Computed values

Within WC, MoCrB2 (110) (space group I4_1md) (film thickness 6.4 Å) (remark: doubtful) is found to have a density of states within about 0.2 eV of the Fermi level of 0.603 states/eV per atom.
Within r2SCAN+SOC, SnGe (space group Fmmm) is found to have a density of states within about 0.2 eV of the Fermi level of 0.351 states/eV per atom and a mean Fermi velocity of 9.348 10⁵ m/s.
Within PBEsol, FeB (001) (space group Pnma) (film thickness 7.9 Å) is found to have a density of states within about 0.2 eV of the Fermi level of 0.685 states/eV per atom, a spin polarisation near the Fermi level of -47.58 % and a largest spin moment on one atom of 1.787 μB.
A slab cut parallel to the (10-10) plane of ZrN (ca. 8 Å thick, outermost zirconium exchanged for hafnium) was studied in r2SCAN, where its density of states within about 0.2 eV of the Fermi level equals 0.355 states/eV per atom.
Within PBE, TaMo4 (space group R-3m) is found to have a density of states within about 0.2 eV of the Fermi level of 0.477 states/eV per atom.
dhcp Cu (0001) (film thickness 4.1 Å) was studied in RPBE, where its density of states within about 0.2 eV of the Fermi level equals 0.358 states/eV per atom.
The (10-10) surface of TiSi (space group P63/mmc) (8.9 Å film) was studied in r2SCAN, where its density of states within about 0.2 eV of the Fermi level equals 0.511 states/eV per atom.
ZrTiSi2 (010) (space group Pmn2_1) (film thickness 20.3 Å) was studied in r2SCAN, where its density of states within about 0.2 eV of the Fermi level equals 0.429 states/eV per atom.
Ni2GaAs (100) (space group Pmn2_1) (film thickness 5.2 Å) was studied in PBE, where its density of states within about 0.2 eV of the Fermi level equals 0.685 states/eV per atom.
The (010) surface of CoNiGe2 (space group Pmn21) (5.3 Å film) was studied in PBE, where its density of states within about 0.2 eV of the Fermi level equals 1.067 states/eV per atom.
A sheet of HfZrSe2Te2 (space group Pm) (2 layers) was studied in LDA, where its density of states within about 0.2 eV of the Fermi level equals 0.217 states/eV per atom.
Ti2AgIn (space group P4mm) was studied in LDA, where its density of states within about 0.2 eV of the Fermi level equals 1.003 states/eV per atom and its mean Fermi velocity equals 2.573 10⁵ m/s.
B3N2As (100) (space group C2/m) (film thickness 16.2 Å) was studied in LDA, where its density of states within about 0.2 eV of the Fermi level equals 0.133 states/eV per atom.
The (001) surface of CuNi3Sn2 (space group Immm) (12.8 Å film) was studied in PBE, where its density of states within about 0.2 eV of the Fermi level equals 0.748 states/eV per atom.
TiGeSi (space group C2/c) was studied in PBEsol, where its density of states within about 0.2 eV of the Fermi level equals 0.355 states/eV per atom.
HfZrTi4N6 (100) (space group C2/m) (film thickness 13.8 Å) was studied in PBEsol, where its density of states within about 0.2 eV of the Fermi level equals 0.379 states/eV per atom.
Within PBEsol, PtCoO2 (space group R-3m) is found to have a density of states within about 0.2 eV of the Fermi level of 0.190 states/eV per atom.
The (110) surface of ScNbSi4 (space group F222) (6.4 Å film) was studied in PBEsol, where its density of states within about 0.2 eV of the Fermi level equals 0.682 states/eV per atom.
Within PBEsol, MnFe2Ni3 (001) (space group P2/m) (film thickness 18.2 Å) is found to have a density of states within about 0.2 eV of the Fermi level of 0.951 states/eV per atom, a spin polarisation near the Fermi level of -6.53 % and a largest spin moment on one atom of 2.855 μB.
Within PBEsol, WTiIr2O8 (010) (space group Immm) (film thickness 9.7 Å) is found to have a density of states within about 0.2 eV of the Fermi level of 0.669 states/eV per atom.
RuB2 (space group Pmmn) was studied in LDA, where its density of states within about 0.2 eV of the Fermi level equals 0.218 states/eV per atom.
Within PBEsol, TiAg3 (111) (space group Pm-3m) (film thickness 7.1 Å) is found to have a density of states within about 0.2 eV of the Fermi level of 1.291 states/eV per atom, a spin polarisation near the Fermi level of 55.96 % and a largest spin moment on one atom of 1.314 μB.
TaNbCN (11-20) (space group R3m) (film thickness 6.3 Å) was studied in PBE, where its density of states within about 0.2 eV of the Fermi level equals 0.565 states/eV per atom.
Within r2SCAN+SOC, alpha-ThSi2-type LaSi2 (100) (film thickness 4.3 Å) (remark: doubtful) is found to have a density of states within about 0.2 eV of the Fermi level of 0.239 states/eV per atom.
Within LDA, CaIn2 (11-20) (space group P6_3/mmc) (film thickness 4.9 Å) (remark: doubtful) is found to have a density of states within about 0.2 eV of the Fermi level of 0.777 states/eV per atom.
Within LDA, SrNi2Ge2 (101) (space group I4/mmm) (film thickness 11.5 Å) is found to have a density of states within about 0.2 eV of the Fermi level of 0.662 states/eV per atom.
Within PBE+D3(BJ), 3R-NbS2 (space group R3m) is found to have a density of states within about 0.2 eV of the Fermi level of 0.860 states/eV per atom and a mean Fermi velocity of 2.499 10⁵ m/s.
HfWN2 (11-20) (space group P-6m2) (film thickness 8.8 Å) was studied in PBE, where its density of states within about 0.2 eV of the Fermi level equals 0.471 states/eV per atom.
α-NiS (10-10) (space group P6_3/mmc) (film thickness 11.8 Å) was studied in LDA, where its density of states within about 0.2 eV of the Fermi level equals 0.698 states/eV per atom.
Within LDA, GaPb2Sn2 (100) (space group P2/c) (film thickness 18.3 Å) is found to have a density of states within about 0.2 eV of the Fermi level of 0.394 states/eV per atom.
Within PBE, a (111) film of Cu3Ni (about 8 Å thick) is found to have a density of states within about 0.2 eV of the Fermi level of 0.513 states/eV per atom.
LaRhGe3 (space group I4mm) was studied in PBEsol, where its density of states within about 0.2 eV of the Fermi level equals 0.330 states/eV per atom.